Calculated properties

Crystal  Symmetry  System  Theory  Remark  Result
hexagonal La2O3  No. 164  (Zr(La)–N(O)) defect complex, charge +1, spin 1/2, on the O site with 6 La at a mean 2.73 Å, about C1 symmetry, nucleus: La with 6 O at 2.36 to 2.76 Å and 1 N at 2.81 Å, 2.81 Å from the atom with the most spin  hybrid DFT (HSE06)  this charge is never the stable one; the isotropic part lacks core polarization  principal ¹³⁹La hyperfine value (smallest in size) 3.69 MHz; principal ¹³⁹La hyperfine value (middle in size) 4.33 MHz; principal ¹³⁹La hyperfine value (largest in size) 46.0 MHz
Si  -  (H(i)–Au(Si)) defect complex, energetically preferred configuration in each charge state  hybrid DFT (HSE06)  -  relaxation volume (charge -1, Fermi level at the valence band top) 5.0 Å³; relaxation volume (charge -1, Fermi level at the conduction band bottom) 7.8 Å³; slope of the formation energy with tensile biaxial strain in the (001) plane (charge -1, Fermi level at the valence band top, minimum over orientations) -65 meV/%; slope of the formation energy with tensile biaxial strain in the (001) plane (charge -1, Fermi level at the valence band top, maximum over orientations) -25 meV/%; slope of the formation energy with tensile strain under uniaxial stress along [110] (charge -1, Fermi level at the valence band top, minimum over orientations) -79 meV/%; slope of the formation energy with tensile strain under uniaxial stress along [110] (charge -1, Fermi level at the valence band top, maximum over orientations) 19 meV/%
wurtzite AlN  P63mc  Li on Al's site next to a vacancy of N, charge +2, spin 1/2, about Cs symmetry, nucleus: Al with 4 N at 1.87 to 1.88 Å, 1.88 Å from the atom with the most spin  hybrid DFT (HSE06)  the isotropic part lacks core polarization  principal ²⁷Al hyperfine value (smallest in size) -25.8 MHz; principal ²⁷Al hyperfine value (middle in size) -29.3 MHz; principal ²⁷Al hyperfine value (largest in size) -30.3 MHz
amorphous InZnO_x (In/Zn = 1/3)  -  O atom (bonded to 3 In and 1 Zn; 3.01 Å from the defect) at an O vacancy (charge +2; the missing O was bonded to 2 In and 2 Zn; nearest metals Zn at 2.3 Å, Zn at 2.4 Å, In at 2.5 Å, In at 2.6 Å and Zn at 2.9 Å)  DFT (r2SCAN)  not checked against measurements; a learned potential made the glass; without the cell's charged background, about 0.2 eV higher per unit of positive charge; with the core hole its sign may differ  initial-state O 1s binding-energy shift (relative to its element's mean in the defect-free film) 0.26 eV; initial-state O 1s binding-energy shift (relative to the same atom without the defect) -0.02 eV
monoclinic ZrO2  -  (N(O)–Mg(Zr)) defect complex, charge 0, spin 1/2, on the O site with 3 Zr at a mean 2.09 Å, about C1 symmetry, nucleus: Zr with 6 O at 2.11 to 2.22 Å and 1 N at 2.24 Å, 2.24 Å from the atom with the most spin  PBEsol on HSE06 geometries  the isotropic part lacks core polarization  axial ⁹¹Zr hyperfine coupling b (A∥ = a + 2b) 0.50 MHz
(0001)-oriented wurtzite-type Ga0.67Sc0.33N between Zr-terminated ZrB2(0001) electrodes at zero bias  -  8 cation planes thick, ordered alloy with zigzag chains of the rarer cation, AlB2-type ZrB2 strained to fit the film, single domain, at the interface that the polarization points away from  r²SCAN+rVV10  not checked against measurements; an interface reacted  distance from the film's outermost cations to the electrode's first plane 2.41 Å; buckling of the electrode's first plane 0.00 Å; Bader charge of the nearer half of the electrode 6.69 e/nm²; mean Bader charge of the film's outermost N -1.80 e; greatest height of the film's N beyond its outermost cations 0.78 Å
amorphous phase of In-Ga-Zn-O with 3:2:1 cation stoichiometry  -  O atom (bonded to 2 In and 2 Ga; 2.00 Å from the defect) at an O vacancy with one H 2.4 Å away (charge -1; as H on metal; the missing O was bonded to 1 In, 1 Ga and 2 Zn; the metals nearest to the vacant site are In at 1.7 Å, In at 1.9 Å, Ga at 2.5 Å, In at 2.5 Å and In at 3.4 Å)  LAK on r²SCAN geometries  such values missed their lab check; a learned potential made the glass; it may ionize in a larger cell; metals trap two of the electrons, and in HSE06 such forms are almost never as stable as charge +1  quadrupole coupling C_Q of ¹⁷O -4.58 MHz
ZnO  -  (Li(i)–Ag(Zn)) defect complex, q = +1, point group Cs  PBEsol at r²SCAN's lattice  -  mean distance from Li to 2 O neighbours (for the defect's Li) 1.840 Å
Cu diffusion along the Σ9 (221)[1-10] symmetric tilt grain boundary in fcc Rh  -  -  DFT (r2SCAN)  this method missed its lab check  migration barrier of the pair of substitutional Cu and a vacancy on Rh sites (along [1-10]) 0.85 eV; migration barrier of the pair of substitutional Cu and a vacancy on Rh sites (along [11-4]) 0.86 eV; migration barrier of the Cu interstitial or interstitialcy (along [1-10]) 0.90 eV; migration barrier of the Cu interstitial or interstitialcy (along [11-4]) 1.96 eV
the reaction CF3C(O)CHC(CF2)OH* → CF2C(O)CHC(CF3)O* + H* on Al/Cu-terminated η2-CuAl(001) (axes b < c < a)  -  -  r²SCAN+rVV10//rev-vdW-DF2  not checked against measurements  reaction energy (each species adsorbed separately) -0.91 eV
MoBr4 + SiCl4 → MoBr3Cl + SiBrCl3 (gas-phase ligand exchange)  -  -  transition-state theory with Eckart tunneling on r²SCAN-D4//ωB97X-D3(BJ)  not checked against measurements; a lower saddle may exist  log10 of the rate constant in cm³ molecule⁻¹ s⁻¹ (100 °C, high-pressure limit) -30.9; log10 of the rate constant in cm³ molecule⁻¹ s⁻¹ (200 °C, high-pressure limit) -27.5; log10 of the rate constant in cm³ molecule⁻¹ s⁻¹ (300 °C, high-pressure limit) -25.2; log10 of the rate constant in cm³ molecule⁻¹ s⁻¹ (400 °C, high-pressure limit) -23.5
HfO2/SiO2 on Si0.5Ge0.5(001) strained to Si  -  model's 2 O atoms bonded to three Hf and one Si in the amorphous HfO2 in a stack  PBEsol on HSE06 geometries  atoms' shifts narrowly missed their lab check; one small model of the interface; the alloy is an ordered stand-in; includes this model's interface dipole  mean initial-state O 1s binding-energy shift (relative to the mean line inside the amorphous SiO2 on the channel's upper face) 0.59 eV; lowest initial-state O 1s binding-energy shift (relative to the mean line inside the amorphous SiO2 on the channel's upper face) 0.58 eV; highest initial-state O 1s binding-energy shift (relative to the mean line inside the amorphous SiO2 on the channel's upper face) 0.60 eV